Q: What does PET-OMAD-S+D3(BJ) (machine-learned potential) give for MgSnO3 (P4mm)?
A: The V/N is 13.4 Å^3/atom.

Task: estimate the AM05 result for ordered Sn0.25Si0.75 (R3m, No. 160) ([11-20] axis strained uniaxially by +1%) (remark: doubtful: so small a gap may close between the k-points).
Answer: computed electronic band gap 0.08 eV

Task: estimate the PBEsol result for SnZnO2 (P3m1, No. 156) (remark: doubtful: the gap is so narrow that the bands may be crossed or inverted).
Answer: computed electronic band gap 0.07 eV

Q: What does MACE-MPA-0 (machine-learned potential) give for Ca2TiPbO6 (P4/mmm, No. 123)?
A: The V/N is 13.6 Å^3/atom.